First-principles data

r2SCAN meta-GGA predicts that Ca₇SnSb₂O₂ [I4mm, tetragonal] (spin-unpolarized) has a formation enthalpy of -1.79 eV/atom. r2SCAN meta-GGA predicts that Zr₁₄Te₁₃ [P-6m2, hexagonal] (spin-unpolarized) has a formation enthalpy of -0.93 eV/atom. r2SCAN meta-GGA gives ThRh3As2 [C2/m] a formation enthalpy of -0.95 eV/atom. r2SCAN meta-GGA gives CoPd8 [I4/mmm] a formation enthalpy of -0.02 eV/atom. r2SCAN+rVV10 gives Sn3Ge8VTe12 [Cm] a formation enthalpy of -0.11 eV/atom. r2SCAN meta-GGA gives TcIr₃ [P6₃/mmc, hexagonal] a formation enthalpy of -0.17 eV/atom. r2SCAN meta-GGA predicts that HfNb₇Si₈O₃₂ [I-42m, tetragonal] has a formation enthalpy of -2.89 eV/atom. r2SCAN+U predicts that lithium chromium titanate [Imma, orthorhombic] has a formation enthalpy of -2.80 eV/atom. r2SCAN meta-GGA gives Sc2ZrCo [Pnma] a formation enthalpy of -0.13 eV/atom. r2SCAN meta-GGA predicts that Rh₃₄CS₃₀ [Pm-3m, cubic] (spin-unpolarized) has a formation enthalpy of -0.49 eV/atom. r2SCAN meta-GGA gives LaGdAl₄ [F-43m, cubic] a formation enthalpy of -0.53 eV/atom. r2SCAN meta-GGA predicts that AlB2-type HfB2 [P6/mmm] has a formation enthalpy of -1.09 eV/atom. When HfB2 (P6/mmm) is measured, the formation enthalpy is -329 kJ/mol (298 K). r2SCAN+rVV10 predicts that Rb2WO4 [C2/m] has a formation enthalpy of -2.38 eV/atom. r2SCAN meta-GGA predicts that Ag₂CdSiTe₄ [I-42m, tetragonal] has a formation enthalpy of -0.22 eV/atom. r2SCANh gives Zn₈Ge₄Si₄BiP₁₅ [P1, triclinic] a formation enthalpy of -0.30 eV/atom. r2SCAN+rVV10 gives LiBaYTe₃ [Cmcm, orthorhombic] a formation enthalpy of -1.75 eV/atom. r2SCAN+rVV10 predicts that MgSnAsP [Cc, monoclinic] has a formation enthalpy of -0.40 eV/atom. r2SCAN meta-GGA gives wurtz-stannite Ag₂CdGeS₄ a formation enthalpy of -0.45 eV/atom. r2SCAN+rVV10 predicts that C₁₂N₂F₁₀ [C2/c, monoclinic] has a formation enthalpy of -0.68 eV/atom. r2SCAN meta-GGA predicts that TaGe [Pnma, orthorhombic] has a formation enthalpy of -0.07 eV/atom. r2SCAN+rVV10 predicts that Hf₃Zn₃N [Fd-3m, cubic] has a formation enthalpy of -0.83 eV/atom. r2SCAN meta-GGA predicts that BaNi₂Cu₃ [P6/mmm, hexagonal] has a formation enthalpy of 0.08 eV/atom. r2SCAN meta-GGA predicts that FeNi5Al2 [Cmmm] has a formation enthalpy of -0.39 eV/atom. r2SCANh gives Ag₁₆Ga₇SbB₈S₃₂ [I-4, tetragonal] a formation enthalpy of -0.47 eV/atom.